Ti4VIr3 (I4/mmm) by PET-OMat-S (machine-learned potential) (remark: without LO-TO splitting) -> highest Γ-point phonon frequency 331 cm-1